Simulation summary

The band of the Si-O stretch of O bonded to Hf and Si (one mode per cell) at the reacting site after the step O-H* + SiMe2(NMe2)2 → O-SiMe2(NMe2)* + HNMe2 on hydroxylated (-111) surface of monoclinic HfO2 with 2.3 terminal OH/nm² and 2.3 bridging OH/nm² (1.3 nm² surface cell) was studied in r²SCAN+rVV10 (remark: the product may have lower forms), where its mean length of the stretching bonds equals 1.625 Å, its Cartesian force constant between the bond's two atoms (along the bond) equals 25.8 eV/Å² and its share of the named motion in the band equals 69 %.

The band of the Si-H stretch of SiH bonded to three Si (2 modes per cell) at the reacting site after the step Si-H* + Hf(NEtMe)4 → Si-Hf(NEtMe)3* + HNEtMe on Si(100)-(2×1), with one H on each dimer atom (1.2 nm² cell) was studied in DFT-PBEsol (remark: the product may have lower forms), where its mean length of the stretching bonds equals 1.510 Å.

Within r²SCAN+rVV10, the band of the O-H stretch of hydrogen-bonded OH bonded to Si (the 3rd highest in wavenumber of 3 such; one mode per cell) at the reacting site after the step O-H* + SiMe2(NMe2)2 → O-SiMe(NMe2)2* + CH4 on amorphous SiO2 surface with 4.1 OH groups per nm² (1.5 nm² surface cell) (remark: one small patch, and a learned potential made the glass; the product may have lower forms) is found to have a mean length of the stretching bonds of 1.009 Å, a Cartesian force constant between the bond's two atoms (along the bond) of 29.7 eV/Å² and a hydrogen-bond length from H to N of 1.74 Å.

The band of the symmetric Si-C stretch of CH3 bonded to Si (mixed with the wag of NH2 bonded to Al; one mode per cell) at the reacting site after the step N-H* + SiMe3(NMe2) → N-SiMe3* + HNMe2 on (NH2 + H)/AlN(10-10) at full coverage (one NH2 atop each surface Al, one H atop each surface N) (0.9 nm² surface cell) was studied in DFT-PBEsol (remark: the product may have lower forms), where its mean length of the stretching bonds equals 1.884 Å.

Within rev-vdW-DF2, the band of the symmetric N-H stretch of NH2 bonded to Si (2 modes per cell) at the reacting site after the step N-H* + Hf(NEtMe)4 → N-Hf(NEtMe)3* + HNEtMe on β-Si3N4(0001) with 6.0 NH2 and 6.0 NH per nm² (1.5 nm² cell) (remark: the product may have lower forms) is found to have a mean length of the stretching bonds of 1.022 Å.

Within r²SCAN+rVV10, the band of the Mo-F stretch of F bonded to Mo (mixed with the bend of OH bonded to two Al; the lower in wavenumber of 2 such; one mode per cell) at the reacting site before the step O-H* + O-MoF5* → (O)2MoF4* + HF (earlier: MoF6 binds at O-H and loses F as HF) on hydroxyl-covered (0001) face of alpha-Al2O3 with 15.3 bridged OH groups/nm² (1.4 nm² surface cell) is found to have a mean length of the stretching bonds of 1.891 Å and a Cartesian force constant between the bond's two atoms (along the bond) of 17.9 eV/Å².

Within DFT-PBEsol, the band of the antisymmetric Mo-O stretch of O bonded to three Mo (the lower in wavenumber of 2 such; 8 modes per cell) on Mo(110), with half a layer of O in threefold hollows (2×1) (1.1 nm² surface cell) is found to have a mean length of the stretching bonds of 2.040 Å.